Computed values

[r2SCAN+rVV10] Au2Cl6Ru (C2/c, No. 15): energy of formation = -0.54 eV/atom
[DFT (r2SCAN)] LaSc3Se6 (P21/m): mean electron mass = 0.85 m_e